Calculated properties

wurtz-stannite Ag$_2$MnSnS$_4$ by DFT (r2SCAN) -> 5p orbital population per Sn atom (occupied states) 1.9, 3p orbital population per S atom (occupied states) 4.9, DOS-weighted average of E − E$_{VBM}$ over occupied S 3p states -3.10 eV